SmCuSn (P6₃mc) / r2SCAN meta-GGA / plasma frequency ω_p 1.8 eV / Fermi-surface rms of the electron group velocity 0.47 ×10⁶ m/s / ħω_ln 13 meV / ħω̄_2 14 meV / λ⟨ω²⟩ 18 meV² / phonon energy ħω where cumulative λ(ω) reaches λ/2 13 meV
MnP-type PtGe / PBEsol + spin-orbit coupling / ω_p (E ∥ a) 4.0 eV / ħω_p,b 4.4 eV / plasma frequency ω_p along c 3.9 eV
Pt₅TlSi (P4/mmm) / r2SCAN meta-GGA / plasma frequency ω_p 4.6 eV / Fermi-surface rms of the electron group velocity 0.54 ×10⁶ m/s / N_↑(E_F) + N_↓(E_F) 0.45 per eV per atom / electron-phonon coupling parameter λ_ep 0.34 / transport EPC parameter 0.35 / median phonon energy weighted by α_tr²F(ω)/ω 8.9 meV
1T-TiTe2 (P-3m1) / r2SCAN meta-GGA / plasma frequency ω_p 2.4 eV / Fermi-surface rms of the electron group velocity 0.40 ×10⁶ m/s / ħω_ln 14 meV / ħω̄_2 16 meV / λ⟨ω²⟩ 76 meV² / phonon energy ħω where cumulative λ(ω) reaches λ/2 15 meV
Nb₂AuSn (I4/mmm) / PBEsol + spin-orbit coupling / ω_p (E ∥ a) 4.9 eV / plasma frequency ω_p along c 3.4 eV
CaPdAl (Pbcm) / r2SCAN meta-GGA / plasma frequency ω_p 3.8 eV / Fermi-surface rms of the electron group velocity 0.58 ×10⁶ m/s / N_↑(E_F) + N_↓(E_F) 0.34 per eV per atom / electron-phonon coupling parameter λ_ep 0.24 / transport EPC parameter 0.24 / median phonon energy weighted by α_tr²F(ω)/ω 16 meV
SrNb₄O₆ (P4/mmm) / r2SCAN meta-GGA / ω_p (E ∥ a) 3.7 eV / plasma frequency ω_p along c 0.63 eV
Mg₂Tl (P-62m) / r2SCAN meta-GGA / plasma frequency ω_p 5.2 eV / Fermi-surface rms of the electron group velocity 0.84 ×10⁶ m/s / N_↑(E_F) + N_↓(E_F) 0.34 per eV per atom / electron-phonon coupling parameter λ_ep 0.53 / transport EPC parameter 0.53 / median phonon energy weighted by α_tr²F(ω)/ω 6.7 meV
La₃Mg₃Pt₂Cu (P-62m) / PBEsol + spin-orbit coupling / plasma frequency ω_p 3.1 eV / Fermi-surface rms of the electron group velocity 0.32 ×10⁶ m/s / N_↑(E_F) + N_↓(E_F) 0.79 per eV per atom / electron-phonon coupling parameter λ_ep 0.48 / transport EPC parameter 0.48 / median phonon energy weighted by α_tr²F(ω)/ω 10 meV
Cu₆AlGe (Pmm2) / r2SCAN meta-GGA / ω_p (E ∥ a) 8.3 eV / ħω_p,b 7.0 eV / plasma frequency ω_p along c 6.6 eV
WNiP₂ (P6₃/mmc) / r2SCAN meta-GGA / plasma frequency ω_p 3.5 eV / Fermi-surface rms of the electron group velocity 0.52 ×10⁶ m/s / N_↑(E_F) + N_↓(E_F) 0.23 per eV per atom / electron-phonon coupling parameter λ_ep 0.28 / transport EPC parameter 0.27 / median phonon energy weighted by α_tr²F(ω)/ω 15 meV
LaRh₃Si₂ (Imma) / r2SCAN meta-GGA / plasma frequency ω_p 2.7 eV / Fermi-surface rms of the electron group velocity 0.54 ×10⁶ m/s / ħω_ln 17 meV / ħω̄_2 25 meV / λ⟨ω²⟩ 77 meV² / phonon energy ħω where cumulative λ(ω) reaches λ/2 15 meV
Zr2Al3 (Fdd2) / r2SCAN meta-GGA / plasma frequency ω_p 3.2 eV / Fermi-surface rms of the electron group velocity 0.38 ×10⁶ m/s / ħω_ln 19 meV / ħω̄_2 24 meV / λ⟨ω²⟩ 190 meV² / phonon energy ħω where cumulative λ(ω) reaches λ/2 19 meV
TiPdPtAu (I-4m2) / PBEsol + spin-orbit coupling / plasma frequency ω_p 4.1 eV / Fermi-surface rms of the electron group velocity 0.51 ×10⁶ m/s / N_↑(E_F) + N_↓(E_F) 0.38 per eV per atom / electron-phonon coupling parameter λ_ep 0.16 / transport EPC parameter 0.17 / median phonon energy weighted by α_tr²F(ω)/ω 19 meV
LaPtSn (P-62m) / r2SCAN meta-GGA / ω_p (E ∥ a) 1.6 eV / plasma frequency ω_p along c 2.8 eV
CaCd₂ (P6₃/mmc) / r2SCAN meta-GGA / ω_p (E ∥ a) 4.3 eV / plasma frequency ω_p along c 4.1 eV